First-principles data

| Compound | Symmetry | Theory | Result |
|---|---|---|---|
| monoclinic Ba3Nb2S9 | P21/c | r2SCAN+rVV10 | conduction-band density-of-states effective mass 2.2 m0; effective density of states in the conduction band at 300 K 8.4e+19 cm⁻³; energy difference between the first and second conduction bands 0.00 eV; effective hole mass 2.2 m0; hole density-of-states effective mass 3.0 m0; effective valence band density of states (300 K) 1.3e+20 cm⁻³ |
| triclinic C12H12N4O4Zn | P-1 | r2SCAN with spin–orbit coupling | electronic band gap at the r2SCAN+SOC level 3.04 eV |